First-principles data

Formula  Symmetry  Theory  Result
Fr2CdH4  I4/mmm  r2SCAN  mean high-frequency relative permittivity 4.324; directionally averaged long-wavelength refractive index 2.079; optical birefringence (extraordinary minus ordinary) -0.169
KScTeSe  P1  PBEsol  ε_s 16